According to HSE06+D3(BJ), In2Ga2STe3 in P3m1 has a theoretical energy gap of 0.99 eV.

At the hybrid DFT (HSE06) level, La4NiPdN4 in Cmmm (+2.4% biaxial strain in the (001) plane) shows a theoretical energy gap of 0.00 eV.

At the MVS level, Ni2AuZn in P4/mmm (at 5 GPa) shows a theoretical energy gap of 0.00 eV.

According to rev-vdW-DF2, NbWRe2Te8 in Pmm2 has a theoretical energy gap of 0.00 eV.